DFT results

1. TaNbCN [P3m1]: PET-MAD-S 1.6 (machine-learned potential) frequency of the lowest Γ-point optical mode (negative values denote imaginary frequencies) 144.9 1/cm
2. ScY<sub>2</sub>O<sub>4</sub>Cl [P4/mmm, no. 123]: SevenNet-0 (machine-learned potential) frequency of the lowest Γ-point optical mode (negative values denote imaginary frequencies) -61.45 1/cm
3. RhNiAl<sub>2</sub> [P4/mmm, no. 123], +2.4% uniaxial strain along [001]: MACE-MPA-0 (machine-learned potential) frequency of the lowest Γ-point optical mode (negative values denote imaginary frequencies) 123.9 1/cm
4. K<sub>2</sub>TaNbO<sub>6</sub> [P4/mmm, no. 123], at 4 GPa: PBEsol frequency of the lowest Γ-point optical mode (negative values denote imaginary frequencies) -132.1 1/cm, average high-frequency dielectric constant 5.933
5. HfO<sub>2</sub> (hafnia) [P4<sub>2</sub>/nmc, no. 137], -1% biaxial strain in the (110) plane: WC frequency of the lowest Γ-point optical mode (negative values denote imaginary frequencies) 100.8 1/cm
6. Cs2SnI6 [Fm-3m]: PBE+D3 frequency of the lowest Γ-point optical mode (negative values denote imaginary frequencies) 19.56 1/cm
7. BaTiO3 [Amm2]: PBEsol (remark: doubtful) frequency of the lowest Γ-point optical mode (negative values denote imaginary frequencies) -76.96 1/cm
8. NbTa<sub>2</sub>MoC<sub>4</sub> [Cmm2, no. 35]: MACE-MPA-0 (machine-learned potential) frequency of the lowest Γ-point optical mode (negative values denote imaginary frequencies) 106.3 1/cm